r²SCAN+rVV10 predicts that the band of the symmetric C-H stretch of CH2 bonded to two C (one mode per cell) at the reacting site before the step O-H* + O-Ru(EtCp)* → (O)2Ru* + EtCpH (earlier: Ru(EtCp)(dmpd) binds at O-H and loses dmpd as Hdmpd; dmpd = 2,4-dimethylpentadienyl) on a-SiO2 terminated by OH at an areal density of 4.1 nm⁻² (1.5 nm² cell) (remark: one small patch, and a learned potential made the glass) has a mean length of the stretching bonds of 1.099 Å and a Cartesian force constant between the bond's two atoms (along the bond) of 28.2 eV/Å². rev-vdW-DF2 predicts that the band of the O-H stretch of hydrogen-bonded OH bonded to two Al (the lower in wavenumber of 2 such; 3 modes per cell) at the reacting site before the step O-SiMe3* + ZnEt2 → O-ZnEt* + SiMe3Et (earlier: SiMe3(NMe2) binds at O-H and loses NMe2 as HNMe2) on OH-terminated α-Al2O3(0001) with 15.3 bridging OH nm⁻² (1.4 nm² cell) has a mean length of the stretching bonds of 0.985 Å. rev-vdW-DF2 gives the band of the antisymmetric C-H stretch of CH3 bonded to N (2 modes per cell) at the reacting site after the step NMe2* → NMe* + CH3* (earlier: NMe2 is adsorbed alone) on clean Ru(0001) (1.0 nm² cell) (remark: the product may have lower forms) a mean length of the stretching bonds of 1.104 Å. r²SCAN+rVV10 predicts that the band of the Mo-Cl stretch of Cl bonded to Mo (mixed with the skeletal bend at Hf bonded to N and six O; one mode per cell) at the reacting site after the step N-H* + MoO2Cl2 → N-MoO2Cl* + HCl on aminated m-HfO2(001) carrying 3.8 μ2-NH2 and 3.8 μ2-OH per nm² (1.1 nm² cell) (remark: the product may have lower forms) has a mean length of the stretching bonds of 2.360 Å and a Cartesian force constant between the bond's two atoms (along the bond) of 7.5 eV/Å².